Computed values

| Compound | Method | Energy change in the hop [eV] | Migration barrier [eV] |
|---|---|---|---|
| interfacial Se hop via Si³⁺-O-Si⁴⁺ ((001) Si/SiO2, model A, crossing site 12, θ(Si-O-Si) = 140°) | HSE06 (CP2K, on a learned potential's structure) | 0.017 | 1.36 |
| Cs diffusion hop along (NH)_O–Si⁴⁺–O in a-SiO2 model A (around site 116, ∠Si–O–Si = 154° and 141°) | HSE06 (CP2K, on a learned potential's structure) | 1.34 | 4.25 |
| Si⁰–Si²⁺–O pathway for silicon migration (entry 46, Si–Si distance of 2.34 Å and Si–O–Si angle of 150°) in model B of the interface between (001) silicon and SiO2 at +1.4% strain | r2SCAN (VASP, on a learned potential's structure) | -0.847 | 0.297 |
| P migration along O-Si⁴⁺-CH2 (CH2 substituting for O) at the Si(111)/SiO2 interface (model A, site 36, Si-O-Si angles 159° and 132°) | r2SCAN (VASP, on a learned potential's structure) | -0.0835 | 3.10 |
| interfacial Al diffusing along the Se-Si(IV)-O pathway at SiO2/Si(001) with one O replaced by Se (model B, around site no. 27, θ(Si-O-Si) = 153° and 144°) | PET-MAD (a learned potential) | 1.41 | 2.64 |
| S hopping along O-Si⁴⁺-CH2(for O) in amorphous SiO2 with an oxygen vacancy (around 128: Si-O-Si 166° and 131°) | HSE06 (VASP, on relaxed structures, test path: True) | -1.97 | 1.97 |
| Sb migration along the Si⁰-Si¹⁺-O path at the Si(111)/SiO2 interface (model A, entry 40: Si-Si bond length 2.33 Å, Si-O-Si bond angle 140°) under +6.0% strain | r2SCAN (CP2K, on a learned potential's structure, spin orbit: False) | 1.22 | 1.50 |
| S hopping along Si³⁺-O-Si⁴⁺ at a Si(110)/SiO2 interface, model C (across 12: Si-O-Si 136°) | PET-MAD (a learned potential) | -0.162 | 0.799 |
| C migration along O-Si⁴⁺-O at the Si(001)/SiO2 interface under -2.5% strain (model A, around site 31, Si-O-Si angles 161° and 148°) | HSE | -0.594 | 1.73 |
| S hopping along Ge(for Si⁰)-Si²⁺-S(for O) at a Si(111)/SiO2 interface, model C (entry 45: Si-Si 2.42 Å, Si-O-Si 139°) | PET-MAD (a learned potential) | 0.964 | 2.06 |
| Be hopping along O-Si⁴⁺-O in amorphous SiO2 with an oxygen vacancy (around 9: Si-O-Si 118° and 126°) | PET-MAD (a learned potential) | 2.29 | 2.44 |
| Na migration in the +1 charge state along O-Si⁴⁺-O at the Si(001)/SiO2 interface under -1.5% strain (model B, around site 15, Si-O-Si angles 143° and 135°) | HSE06 (CP2K, on a learned potential's structure) | -1.17 | 0.0175 |